Computed values

amorphous In-Ga-Zn oxide (In:Ga:Zn = 2:1:3), Ga atom (bonded to 4 O; 3.08 Å from the defect) at an O vacancy holding one H (charge -1; as H on metal; the missing O was bonded to 2 In and 1 Ga; nearest metals Ga at 2.0 Å, In at 2.4 Å, In at 2.4 Å, Zn at 3.1 Å and Ga at 3.1 Å)
functional: HSE06 on r2SCAN geometries
remark: such values missed their lab check; a learned potential made the glass; it may ionize in a larger cell; metals trap two of the electrons, and in HSE06 such forms are almost never as stable as charge +1; includes a lasting rearrangement of the glass
⁷¹Ga quadrupole coupling C_Q (eQV_zz/h): 15.6 MHz

Ga-Zn-O in the amorphous phase (Ga:Zn at. ratio 5:1), Ga atom (bonded to 4 O; 2.91 Å from the defect) at interstitial H (charge -1; as H on metal; nearest metals Zn at 1.7 Å, Ga at 1.7 Å, Zn at 2.5 Å, Ga at 2.9 Å and Ga at 3.1 Å)
functional: HSE06 on r2SCAN geometries
remark: such values missed their lab check; a learned potential made the glass; usually not the lowest form at this charge
⁷¹Ga quadrupole coupling C_Q (eQV_zz/h): -19.3 MHz

amorphous In-Ga-Zn oxide (In:Ga:Zn = 1:3:2), Ga atom (bonded to 4 O; 3.48 Å from the defect) at interstitial H (charge +1; as a hydroxyl; nearest metals Ga at 2.3 Å, Zn at 2.4 Å, Zn at 2.5 Å, Zn at 2.7 Å and Ga at 2.9 Å)
functional: r2SCAN
remark: such values missed their lab check; a learned potential made the glass; includes a lasting rearrangement of the glass
⁷¹Ga quadrupole coupling C_Q (eQV_zz/h): 15.5 MHz
asymmetry parameter of the nuclear quadrupole interaction: 0.33

In-Ga-O in the amorphous phase (In:Ga at. ratio 2:1), Ga atom (bonded to 4 O; to 5 O without the defect; 2.65 Å from the defect) at interstitial H (charge -1; as H on metal; nearest metals In at 1.8 Å, In at 2.0 Å, Ga at 2.7 Å, In at 3.5 Å and In at 3.6 Å)
functional: LAK on r2SCAN geometries
remark: such values missed their lab check; a learned potential made the glass; usually not the lowest form at this charge; includes a lasting rearrangement of the glass; the sign means little, as η is near 1
⁷¹Ga quadrupole coupling C_Q (eQV_zz/h): -13.2 MHz

Ga-Zn-O in the amorphous phase (Ga:Zn at. ratio 1:1), Ga atom (with a share of the trapped electrons; neighbours O at 1.94, 1.94 and 1.96 Å; nearest metal Zn at 2.41 Å; 3.87 Å from the defect) at interstitial H (charge -1; as a hydroxyl; nearest metals Zn at 2.4 Å, Ga at 2.5 Å, Ga at 2.6 Å, Zn at 2.6 Å and Ga at 2.9 Å)
functional: HSE06 on r2SCAN geometries
remark: such values missed their lab check; a learned potential made the glass; metals trap two of the electrons
⁷¹Ga quadrupole coupling C_Q (eQV_zz/h): -26.5 MHz
asymmetry parameter of the nuclear quadrupole interaction: 0.70

amorphous 1:4:1 indium-gallium-zinc oxide, Ga atom (bonded to 5 O; 3.13 Å from the defect) at an O vacancy (charge +2; the missing O was bonded to 1 In, 1 Ga and 1 Zn; nearest metals Ga at 2.0 Å, Zn at 2.3 Å, In at 2.8 Å, Ga at 3.1 Å and Zn at 3.1 Å)
functional: LAK on r2SCAN geometries
remark: such values missed their lab check; a learned potential made the glass; includes a lasting rearrangement of the glass
⁷¹Ga quadrupole coupling C_Q (eQV_zz/h): 16.4 MHz

amorphous In-Ga-Zn oxide (In:Ga:Zn = 4:1:1), Ga atom (bonded to 4 O; 3.67 Å from the defect) at interstitial H (charge -1; as a hydroxyl; nearest metals In at 2.5 Å, In at 2.5 Å, Zn at 2.5 Å, In at 2.8 Å and In at 3.0 Å)
functional: r2SCAN
remark: such values missed their lab check; a learned potential made the glass; metals trap two of the electrons, and in HSE06 such forms are almost never as stable as charge +1; includes a lasting rearrangement of the glass
⁷¹Ga quadrupole coupling C_Q (eQV_zz/h): 20.9 MHz
asymmetry parameter of the nuclear quadrupole interaction: 0.64

amorphous 2:3:1 indium-gallium-zinc oxide, Ga atom (bonded to 4 O; 3.17 Å from the defect) at interstitial H (charge -1; as a hydroxyl; nearest metals Ga at 2.3 Å, In at 2.7 Å, In at 2.8 Å, In at 3.1 Å and Ga at 3.2 Å)
functional: LAK on r2SCAN geometries
remark: such values missed their lab check; a learned potential made the glass; it may ionize in a larger cell; metals trap two of the electrons, and in HSE06 such forms are almost never as stable as charge +1
⁷¹Ga quadrupole coupling C_Q (eQV_zz/h): -24.3 MHz

amorphous In-Ga oxide (In:Ga = 1:5), Ga atom (bonded to 4 O; 3.30 Å from the defect) at an O vacancy (charge 0; the missing O was bonded to 4 Ga; nearest metals Ga at 1.5 Å, Ga at 2.0 Å, Ga at 2.3 Å, Ga at 2.4 Å and Ga at 3.3 Å)
functional: LAK on r2SCAN geometries
remark: such values missed their lab check; a learned potential made the glass
⁷¹Ga quadrupole coupling C_Q (eQV_zz/h): 26.9 MHz

In-Ga-O in the amorphous phase (In:Ga at. ratio 1:2), Ga atom (bonded to 4 O at 1.81 to 1.92 Å) (the lower in coupling of 2 such), no defects, quench #6
functional: HSE06 on r2SCAN geometries
remark: such values missed their lab check; a learned potential made the glass
⁷¹Ga quadrupole coupling C_Q (eQV_zz/h): 20.5 MHz

amorphous 3:1:1 indium-gallium-zinc oxide, Ga atom (neighbours O at 1.82, 1.88 and 1.92 Å; H at 1.62 Å; nearest metal Ga at 3.09 Å; 1.62 Å from the defect) at an O vacancy holding two H (charge +2; as one H on metal and a hydroxyl; the missing O was bonded to 2 In and 1 Ga; nearest metals Ga at 1.7 Å, In at 2.3 Å, In at 2.9 Å, In at 3.3 Å and Zn at 3.4 Å)
functional: LAK on r2SCAN geometries
remark: such values missed their lab check; a learned potential made the glass; includes a lasting rearrangement of the glass
⁷¹Ga quadrupole coupling C_Q (eQV_zz/h): 17.0 MHz
asymmetry parameter of the nuclear quadrupole interaction: 0.61

Ga-Zn-O in the amorphous phase (Ga:Zn at. ratio 2:1), Ga atom (bonded to 4 O; 2.53 Å from the defect) at an O vacancy holding two H (charge +2; as one H on metal and a hydroxyl; the missing O was bonded to 2 Ga and 2 Zn; nearest metals Ga at 1.9 Å, Zn at 1.9 Å, Ga at 2.4 Å, Zn at 2.5 Å and Zn at 3.3 Å)
functional: r2SCAN
remark: such values missed their lab check; a learned potential made the glass
⁷¹Ga quadrupole coupling C_Q (eQV_zz/h): -12.4 MHz
asymmetry parameter of the nuclear quadrupole interaction: 0.82

amorphous InGaZnO4, Ga atom (bonded to 4 O; 2.21 Å from the defect) at an O vacancy with one H 3.4 Å away (charge -1; as H on metal; the missing O was bonded to 3 In and 1 Ga; the metals nearest to the vacant site are Ga at 1.5 Å, Zn at 1.9 Å, Ga at 2.2 Å, Zn at 3.2 Å and Ga at 3.3 Å)
functional: HSE06 on r2SCAN geometries
remark: such values missed their lab check; a learned potential made the glass; metals trap two of the electrons, and in HSE06 such forms are almost never as stable as charge +1
⁷¹Ga quadrupole coupling C_Q (eQV_zz/h): 25.3 MHz

Ga-Zn-O in the amorphous phase (Ga:Zn at. ratio 1:2), Ga atom (bonded to 4 O at 1.83 to 1.86 Å) (the 3rd highest in coupling of 3 such), no defects, quench #4
functional: r2SCAN
remark: such values missed their lab check; a learned potential made the glass
⁷¹Ga quadrupole coupling C_Q (eQV_zz/h): -7.8 MHz
asymmetry parameter of the nuclear quadrupole interaction: 0.80

amorphous Ga2O3 (a-Ga2O3), Ga atom (bonded to 4 O; to 5 O without the defect; 3.41 Å from the defect) at interstitial H (charge -1; as H on metal; nearest metals Ga at 1.6 Å, Ga at 1.9 Å, Ga at 2.9 Å, Ga at 3.0 Å and Ga at 3.4 Å)
functional: r2SCAN
remark: such values missed their lab check; a learned potential made the glass; usually not the lowest form at this charge; includes a lasting rearrangement of the glass
⁷¹Ga quadrupole coupling C_Q (eQV_zz/h): 17.0 MHz
asymmetry parameter of the nuclear quadrupole interaction: 0.48

amorphous 1:1:2 indium-gallium-zinc oxide, Ga atom (bonded to 4 O; 3.18 Å from the defect) at two interstitial H from a split H2 (charge 0; as one H on metal and a hydroxyl; the metals nearest to either H are Zn at 1.6 Å, Zn at 2.5 Å, In at 2.6 Å, In at 2.6 Å and In at 2.8 Å)
functional: LAK on r2SCAN geometries
remark: such values missed their lab check; a learned potential made the glass
⁷¹Ga quadrupole coupling C_Q (eQV_zz/h): 22.7 MHz

amorphous In-Ga oxide (In:Ga = 1:1), Ga atom (bonded to 4 O; 3.72 Å from the defect) at an O vacancy holding one H (charge +1; as H on metal; the missing O was bonded to 1 In and 2 Ga; nearest metals Ga at 1.9 Å, Ga at 1.9 Å, In at 2.4 Å, In at 3.4 Å and Ga at 3.5 Å)
functional: HSE06 on r2SCAN geometries
remark: such values missed their lab check; a learned potential made the glass
⁷¹Ga quadrupole coupling C_Q (eQV_zz/h): 6.9 MHz

In-Ga-O in the amorphous phase (In:Ga at. ratio 3:1), Ga atom (bonded to 4 O at 1.80 to 1.89 Å), no defects, quench #5
functional: HSE06 on r2SCAN geometries
remark: such values missed their lab check; a learned potential made the glass
⁷¹Ga quadrupole coupling C_Q (eQV_zz/h): 22.2 MHz

amorphous 2:1:2 indium-gallium-zinc oxide, Ga atom (bonded to 4 O; 3.82 Å from the defect) at interstitial H (charge -1; as a hydroxyl; nearest metals Zn at 2.4 Å, In at 2.5 Å, Zn at 2.7 Å, In at 2.9 Å and In at 3.0 Å)
functional: LAK on r2SCAN geometries
remark: such values missed their lab check; a learned potential made the glass; it may ionize in a larger cell; metals trap two of the electrons, and in HSE06 such forms are almost never as stable as charge +1
⁷¹Ga quadrupole coupling C_Q (eQV_zz/h): 17.2 MHz

amorphous 2:1:1 indium-gallium-zinc oxide, Ga atom (bonded to 4 O; 2.97 Å from the defect) at an O vacancy holding one H (charge +1; as H on metal; the missing O was bonded to 3 In and 1 Zn; nearest metals In at 2.0 Å, Zn at 2.0 Å, In at 2.3 Å, In at 2.4 Å and Ga at 3.2 Å)
functional: r2SCAN
remark: such values missed their lab check; a learned potential made the glass; the sign means little, as η is near 1
⁷¹Ga quadrupole coupling C_Q (eQV_zz/h): -14.8 MHz
asymmetry parameter of the nuclear quadrupole interaction: 0.95

amorphous 3:2:1 indium-gallium-zinc oxide, Ga atom (with a share of the trapped electrons; neighbours O at 1.85, 1.89 and 2.02 Å; nearest metal In at 2.63 Å; 1.53 Å from the defect) at an O vacancy (charge 0; the missing O was bonded to 1 In and 2 Ga; nearest metals Ga at 1.5 Å, In at 1.9 Å, Ga at 2.2 Å, Ga at 3.4 Å and Ga at 3.5 Å)
functional: HSE06 on r2SCAN geometries
remark: such values missed their lab check; a learned potential made the glass; the sign means little, as η is near 1
⁷¹Ga quadrupole coupling C_Q (eQV_zz/h): 22.6 MHz
asymmetry parameter of the nuclear quadrupole interaction: 1

amorphous 1:3:6 indium-gallium-zinc oxide, Ga atom (bonded to 4 O at 1.81 to 1.91 Å), no defects, quench #5
functional: r2SCAN
remark: such values missed their lab check; a learned potential made the glass; the sign means little, as η is near 1
⁷¹Ga quadrupole coupling C_Q (eQV_zz/h): 17.7 MHz
asymmetry parameter of the nuclear quadrupole interaction: 0.99

amorphous In-Ga-Zn oxide (In:Ga:Zn = 1:2:1), Ga atom (bonded to 5 O at 1.83 to 2.15 Å), defect-free, quenched sample 7
functional: r2SCAN
remark: such values missed their lab check; a learned potential made the glass
⁷¹Ga quadrupole coupling C_Q (eQV_zz/h): -22.1 MHz
asymmetry parameter of the nuclear quadrupole interaction: 0.68